* monoclinic KNaUCl6 (Cm): HSE06 (remark: doubtful: it includes the strain energy of another functional's geometry) formation enthalpy -2.10 eV atom⁻¹; vs experiment: KNaUCl6 (phase not stated): formation enthalpy = -452 kcal/mol (298 K)
* trigonal SrBiPO6 (P312): HSE06 formation enthalpy -1.84 eV atom⁻¹
* orthorhombic Ba4SrPbN2Bi2 (Cmmm): SOGGA formation enthalpy -0.66 eV atom⁻¹
* rhombohedral SrTiSb2 (R-3m): PET-OMAD-S (machine-learned potential) formation enthalpy -0.68 eV atom⁻¹
* monoclinic FePtNi4 (C2/m): r²SCAN (remark: doubtful: it includes the strain energy of another functional's geometry) formation enthalpy -0.14 eV atom⁻¹
* hexagonal ordered Sn2CTe0.5Se0.5 (P-6m2): r²SCAN formation enthalpy 0.64 eV atom⁻¹
* MgMnZn (P4/nmm): LDA (remark: doubtful: it includes the strain energy of another functional's geometry) formation enthalpy 0.03 eV atom⁻¹
* tetragonal ScRu2As2 (I4/mmm): PBEsol formation enthalpy -0.57 eV atom⁻¹
* rhombohedral Ta2PtAl3 (R-3m): PBEsol formation enthalpy -0.60 eV atom⁻¹
* triclinic Sr2IrBiO6 (P-1): PBEsol (remark: not the ground state) formation enthalpy -1.79 eV atom⁻¹
* MgK2SnS4 (P-42m): LDA (remark: doubtful: it includes the strain energy of another functional's geometry) formation enthalpy -1.03 eV atom⁻¹
* lead barysilite (Pb3Si2O7): r²SCAN (remark: doubtful: it includes the strain energy of another functional's geometry) formation enthalpy -2.22 eV atom⁻¹
* orthorhombic BaPbZr2O6 (Amm2): r²SCAN formation enthalpy -3.21 eV atom⁻¹
* tetragonal PbIn2Te4 (I422): SCAN (remark: doubtful: it includes the strain energy of another functional's geometry) formation enthalpy -0.32 eV atom⁻¹
* VGe2 (P6222): rMS-RPBEl (remark: doubtful: it includes the strain energy of another functional's geometry) formation enthalpy -0.25 eV atom⁻¹
* orthorhombic CrCo3 (Pmmm): r²SCAN (remark: doubtful) formation enthalpy 0.22 eV atom⁻¹